Calculated properties

Crystal	Space group	Case	Theory	Remark	Bulk modulus [GPa]
Ca$_{2}$MgSe$_{3}$	Immm, No. 71	-	PET-OMat-S (machine-learned potential)	-	50
RhCoHgAl	F$\bar{4}$3m, No. 216	-	GGA-PBEsol	-	183
AlGaTa2O8	Cm	-	MACE-MPA-0 (machine-learned potential)	-	168
Ni$_{7}$Cu$_{2}$	P$\bar{3}$1m, No. 162	-	GGA-PBEsol	-	216
Pb$_{4}$GeSe$_{4}$Te	R3m, No. 160	-	PET-OMAD-S (machine-learned potential)	-	46
Y$_{3}$Cr$_{5}$O$_{12}$	Ia$\bar{3}$d, No. 230	-	GGA-PBEsol	-	161
MnPt3Ni4	P4/mmm	-	r²SCAN	not the ground state; doubtful	209
MgTi$_{3}$Ru$_{4}$	R$\bar{3}$m, No. 166	in the unit cell of MgTi$_{3}$Fe$_{4}$	SevenNet-0 (machine-learned potential)	-	320
TiRh$_{2}$Al$_{5}$	P2/m, No. 10	-	HSE	-	150
ScAgZn6	Amm2	-	PET-OMat-S (machine-learned potential)	-	74
KBaHgSb	P$\bar{4}$3m, No. 215	-	PET-OMat-S+D3(BJ) (machine-learned potential)	-	21
Ta$_{3}$Cr$_{2}$	I4/mmm, No. 139	-	SevenNet-l3i5 (machine-learned potential)	-	201
AgIn4AlSe8	P-42m	-	r²SCAN	-	30
Fe$_{3}$B$_{2}$	P4/mbm, No. 127	-	GGA-PBEsol	-	259
Pd$_{3}$Ni$_{3}$GeSi$_{5}$	P4mm, No. 99	-	GGA-PBEsol	-	175
CsNa2AgO2	I4/mmm	-	DFT-LDA	-	50
NiVO$_{4}$	P2/c, No. 13	-	SevenNet-l3i5 (machine-learned potential)	-	115
Sn$_{5}$Se$_{6}$	C2/m, No. 12	-	MACE-MPA-0 (machine-learned potential)	-	30
Fe$_{12}$NiPd$_{3}$	Pm$\bar{3}$m, No. 221	-	EAM (force field)	-	177
Ag$_{2}$ZnSiTe$_{4}$	I$\bar{4}$, No. 82	-	vdW-DF-C09	-	55
ordered Cs$_{1.5}$K$_{0.5}$AgSb	Pm, No. 6	-	PET-MAD-S 1.6+D3(BJ) (machine-learned potential)	-	17
Na$_{2}$PdBr$_{6}$	R$\bar{3}$, No. 148	in the unit cell of Na$_{2}$PdCl$_{6}$	rev-vdW-DF2	-	49
La4GeP2Se	P-1	-	PET-OMat-S (machine-learned potential)	-	64
TiCrN	P4/nmm, No. 129	-	HSE03	-	290